Calculated properties

formula; space group; method; bulk elastic modulus [GPa]
NaAgTiSe3; P-31m, trigonal; r2SCAN+rVV10; 45
NiSc4N4H; I4/mmm, tetragonal; r2SCAN; 197
BeInAlS4; I-4, tetragonal; r2SCAN; 55
Mo8BS16Br3; R3; r2SCAN+rVV10; 43
LiAlGe2Si5As2; C2/m, monoclinic; r2SCAN; 64
CsAl3Te5; P21/c; r2SCAN+rVV10; 17
Hf4V3C3Cl7F; P3m1; r2SCAN; 35
HgZnTe2; I-42d; r2SCAN; 45
NiPdSi2; Pmc21, orthorhombic; r2SCAN; 172
copper(II) titanate; Cc, monoclinic; r2SCAN+U; 174
NiW2O6; P42/mnm; r2SCAN+U; 216
Ta4Ga2C; Fd-3m, cubic; r2SCAN; 228